First-principles data

Formula	Space group	Case	Method	Calculated band gap [eV]
C18H10S4	P-1	at 2 GPa	SCC-DFTB+LJ (tight binding)	0.90
tetragonal Nb₃Ru₄Ni	#139	-	r2SCAN meta-GGA	0.00
monoclinic Ti₃N₂O	#12	on the lattice of Ti3C2O	r2SCAN meta-GGA	0.00
LaZn3O4	Pm-3n	-	HSE12s	0.00